When the reaction BBr3* → BBr2* + Br* on Mo(321) is calculated with rev-vdW-DF2 (remark: this method missed its lab check; no saddle, as the path falls straight to the products; a reactant or product has no intact minimum; further bonds break past the saddle), the energy of the proposed path's top relative to the gas-phase reactant is -2.98 eV.